Calculated properties

## TlGa5O6H6F12 (No. 2)
r²SCAN results
mass per unit volume: 4.83 g/cm^3
energy above the convex hull of competing phases: 33 meV atom⁻¹
cohesion energy: 4.02 eV/atom

## In7AlAs8 (F-43m)
r2SCAN+rVV10 results
mass per unit volume: 5.42 g/cm^3
energy above the convex hull of competing phases: 8 meV atom⁻¹
cohesion energy: 3.30 eV/atom

## Zr10N11 (No. 164)
r²SCAN results
mass per unit volume: 6.89 g/cm^3
cohesion energy: 7.02 eV/atom
DOS at E_F: 0.237 per eV per atom

## Al2NiSc (No. 63)
r²SCAN results
mass per unit volume: 4.15 g/cm^3
energy above the convex hull of competing phases: -51 meV atom⁻¹
cohesion energy: 4.65 eV/atom
DOS at E_F: 0.40 per eV per atom

## GaNi4Si7 (No. 215)
r²SCAN results
mass per unit volume: 5.27 g/cm^3
energy above the convex hull of competing phases: -11 meV atom⁻¹
DOS at E_F: 0.21 per eV per atom

## OsC2O2IBr (Cc)
r2SCAN+rVV10 results
mass per unit volume: 5.21 g/cm^3
energy above the convex hull of competing phases: 44 meV atom⁻¹
cohesion energy: 5.23 eV/atom

## NbKTe2 (No. 11)
r2SCAN+rVV10 results
mass per unit volume: 5.73 g/cm^3
energy above the convex hull of competing phases: 51 meV atom⁻¹
cohesion energy: 3.95 eV/atom
DOS at E_F: 0.29 per eV per atom

## OsTeS (No. 61)
r2SCAN+rVV10 results
mass per unit volume: 10.34 g/cm^3
energy above the convex hull of competing phases: 79 meV atom⁻¹
cohesion energy: 4.99 eV/atom